- Nb3V2N6 (space group P63/mcm): DFT-PBEsol average volume per atom 10 Å^3/atom